First-principles data

We ran r²SCAN on an In atom (with a share of the trapped electrons; neighbours O at 2.10, 2.16, 2.25 and 2.26 Å; nearest metal Ga at 2.63 Å; 1.86 Å from the defect) at an O vacancy (charge 0; the missing O was bonded to 2 In and 1 Ga; nearest metals Ga at 1.7 Å, In at 1.9 Å, In at 2.7 Å, In at 3.5 Å and In at 3.6 Å) in amorphous InGaZnO4 (remark: a learned potential made the glass) and found that its defect-induced increase in the s-electron population of the atom's sphere is 0.11.
When a Zn atom (with a share of the trapped electrons; neighbours O at 1.95, 2.12 and 2.29 Å; nearest metal Zn at 2.50 Å; 2.57 Å from the defect) at interstitial H (charge -1; as a hydroxyl; nearest metals Ga at 2.4 Å, Zn at 2.6 Å, Zn at 2.6 Å, In at 2.8 Å and Ga at 2.9 Å) in a-InGaZnO (In:Ga:Zn = 2:2:1) is calculated with r²SCAN (remark: a learned potential made the glass; it may ionize in a larger cell; metals trap two of the electrons, and in HSE06 such forms are almost never as stable as charge +1), the defect-induced increase in the s-electron population of the atom's sphere is 0.12.
We ran r²SCAN on an In atom (with a share of the trapped electrons; neighbours O at 2.08, 2.18, 2.20 and 2.32 Å; nearest metal Zn at 3.10 Å; 3.29 Å from the defect) at an O vacancy holding one H (charge -1; as H on metal; the missing O was bonded to 4 Zn; nearest metals Zn at 1.9 Å, Zn at 2.1 Å, Zn at 2.1 Å, Zn at 2.8 Å and Zn at 3.0 Å) in a-InGaZnO (In:Ga:Zn = 1:1:4) (remark: a learned potential made the glass; it may ionize in a larger cell; metals trap two of the electrons, and in HSE06 such forms are almost never as stable as charge +1) and found that its defect-induced increase in the s-electron population of the atom's sphere is 0.05.
When an In atom (with a share of the trapped electrons; neighbours O at 2.15, 2.17, 2.18, 2.22 and 2.29 Å; nearest metal In at 2.94 Å; 1.89 Å from the defect) at an O vacancy holding one H (charge -1; as H on metal; the missing O was bonded to 2 In and 2 Zn; nearest metals In at 1.6 Å, In at 1.9 Å, In at 2.5 Å, Zn at 2.5 Å and Zn at 2.8 Å) in amorphous In-Ga-Zn oxide (In:Ga:Zn = 5:1:6) is calculated with r²SCAN (remark: a learned potential made the glass; it may ionize in a larger cell; metals trap two of the electrons, and in HSE06 such forms are almost never as stable as charge +1; includes a lasting rearrangement of the glass), the defect-induced increase in the s-electron population of the atom's sphere is 0.06.
We ran r²SCAN on an In atom (with a share of the trapped electrons; neighbours O at 2.18, 2.22, 2.32 and 2.38 Å; nearest metal Zn at 2.67 Å; 1.62 Å from the defect) at an O vacancy holding one H (charge -1; as H on metal; the missing O was bonded to 3 Ga; nearest metals In at 1.6 Å, Zn at 1.7 Å, In at 2.6 Å, Ga at 2.7 Å and Zn at 3.9 Å) in amorphous In-Ga-Zn oxide (In:Ga:Zn = 1:2:1) (remark: a learned potential made the glass; metals trap two of the electrons, and in HSE06 such forms are almost never as stable as charge +1) and found that its defect-induced increase in the s-electron population of the atom's sphere is 0.19.
When a Ga atom (with a share of the trapped electrons; neighbours O at 1.85, 1.96 and 1.98 Å; nearest metal Zn at 2.46 Å; 2.91 Å from the defect) at an O vacancy holding one H (charge -1; as H on metal; the missing O was bonded to 2 In and 1 Ga; nearest metals In at 1.9 Å, In at 2.1 Å, Ga at 2.9 Å, In at 3.1 Å and Ga at 3.2 Å) in a-InGaZnO (In:Ga:Zn = 4:2:3) is calculated with r²SCAN (remark: a learned potential made the glass; it may ionize in a larger cell; metals trap two of the electrons, and in HSE06 such forms are almost never as stable as charge +1; includes a lasting rearrangement of the glass), the defect-induced increase in the s-electron population of the atom's sphere is 0.12.
We ran r²SCAN on an In atom (with a share of the trapped electrons; neighbours O at 2.08, 2.16 and 2.18 Å; nearest metal Ga at 2.69 Å; 3.93 Å from the defect) at interstitial H (charge -1; as a hydroxyl; nearest metals In at 2.4 Å, In at 2.5 Å, In at 2.9 Å, Ga at 2.9 Å and Ga at 3.3 Å) in a-InGaZnO (In:Ga:Zn = 3:1:1) (remark: a learned potential made the glass; metals trap two of the electrons, and in HSE06 such forms are almost never as stable as charge +1) and found that its defect-induced increase in the s-electron population of the atom's sphere is 0.14.
We ran r²SCAN on a Ga atom (with a share of the trapped electrons; neighbours O at 1.87, 1.88 and 1.95 Å; nearest metal Ga at 2.44 Å; 1.71 Å from the defect) at an O vacancy holding one H (charge -1; as H on metal; the missing O was bonded to 3 Ga; nearest metals Ga at 1.5 Å, Ga at 1.7 Å, Ga at 2.2 Å, Ga at 2.9 Å and Ga at 3.4 Å) in amorphous Ga2O3 (remark: a learned potential made the glass; metals trap two of the electrons, and in HSE06 such forms are almost never as stable as charge +1; includes a lasting rearrangement of the glass) and found that its defect-induced increase in the s-electron population of the atom's sphere is 0.10.